Computed values

KY2ThSb2Te2 in R-3m, rhombohedral was studied in r2SCAN+rVV10, where its magnetic moment equals 0.00 μB/atom.

Sc2HfN in R-3m, rhombohedral was studied in r²SCAN (remark: the magnetic order is undecided), where its magnetic moment equals 0.00 μB/atom.

SrLa2Y4NiBi5S2 in R3m was studied in r2SCAN+rVV10, where its magnetic moment equals 0.00 μB/atom.

NaBaZnAlSe4 in P4/nbm, tetragonal was studied in r2SCAN+rVV10, where its magnetic moment equals 0.00 μB/atom.

Ti11MoSn6 in P-31m, trigonal was studied in r²SCAN, where its magnetic moment equals 0.00 μB/atom.

defect chalcopyrite HgAl2S4 was studied in r2SCAN+rVV10, where its magnetic moment equals 0.00 μB/atom.

Within r²SCAN, Co16Al14SiB in Cm, monoclinic is found to have a magnetic moment of 0.00 μB/atom.

InO(OH) in Pmn21, orthorhombic was studied in HSE, where its magnetic moment equals 0.00 μB/atom.

Within HSE, Sm6MoO12 in R-3, rhombohedral (remark: 4f moments left out) is found to have a magnetic moment of 0.00 μB/atom.

Within r2SCAN+rVV10, Pt3Te7 in P-3, trigonal is found to have a magnetic moment of 0.00 μB/atom.

NaTlAgMgSbSe4 in R3m was studied in r2SCAN+rVV10, where its magnetic moment equals 0.00 μB/atom.

Within r²SCAN, Ti3Re2AlB4 in P63/mmc is found to have a magnetic moment of 0.00 μB/atom.

Sn11Ge12TeO48 in Cmmm was studied in B3LYP, where its magnetic moment equals 0.00 μB/atom.

Within r2SCAN+rVV10, InAsP6 in R3m, rhombohedral is found to have a magnetic moment of 0.00 μB/atom.

Within r2SCAN+rVV10, KSc2Ta2N5 in R-3m, rhombohedral is found to have a magnetic moment of 0.00 μB/atom.

Within r²SCAN, Mo3N2 in P63/mmc is found to have a magnetic moment of 0.00 μB/atom.

Within r²SCAN, AcRh2Ge in Cmcm, orthorhombic is found to have a magnetic moment of 0.00 μB/atom.

Within HSEsol, Li2ZnGaAlS5 in C2, monoclinic is found to have a magnetic moment of 0.00 μB/atom.

Within r²SCAN, Ti9In4C6 in P-3m1 is found to have a magnetic moment of 0.00 μB/atom.

Within r²SCAN, Sr2Pd6Si in Fm-3m, cubic is found to have a magnetic moment of 0.00 μB/atom.

Within r2SCAN+rVV10, In2HfTe4 in P-3m1, trigonal is found to have a magnetic moment of 0.00 μB/atom.

TlVMoO6 in P-1, triclinic was studied in GGA-PBEsol, where its magnetic moment equals 0.00 μB/atom.

Within r²SCAN, Ti3N4 in Cmmm, orthorhombic is found to have a magnetic moment of 0.00 μB/atom.

Within r²SCAN, Sr2Au2O7 in Imma, orthorhombic is found to have a magnetic moment of 0.00 μB/atom.